Calculated properties

1. SrSnB2S6 in R-3: r2SCAN one-dimensional rms displacement of Sr atoms at 298 K 0.131 Å, one-dimensional rms displacement of Sn atoms at 298 K 0.106 Å, one-dimensional rms displacement of B atoms at 298 K 0.111 Å, one-dimensional rms displacement of S atoms at 298 K 0.138 Å